Calculated properties

Within PBEsol on HSE06 geometries, substitutional B on the Si site neighboring a Si-on-Hf antisite in zircon-type HfSiO4 (charge 0, spin 1/2, about C1 symmetry, nucleus: Hf with 8 O at 2.00 to 2.49 Å, 2.49 Å from the atom with the most spin) (remark: a lower, rearranged state exists; the isotropic part lacks core polarization) is found to have an isotropic component of the ¹⁷⁷Hf hyperfine tensor of -11.5 MHz and a ¹⁷⁷Hf anisotropic hyperfine parameter b (A∥ = a + 2b) of -0.42 MHz.